Computed values

Compound  Space group  Case  Theory  Result
Fe2Co5Ni3  P3m1  Pt substituting for Co (site 5 of 5), 5% Pt  PBEsol  density of states within about 0.4 eV of the Fermi level 1.355 states/eV per atom; spin polarisation near the Fermi level -33.49 %; net spin moment of the cell 55.45 μB; largest spin moment on one atom 2.271 μB
Cu2Al5  R-3m, rhombohedral  substitutional indium on the aluminum site (InAl) (next to 12 Al), 1 of 35 replaced  LDA  density of states within about 0.4 eV of the Fermi level 0.344 states/eV per atom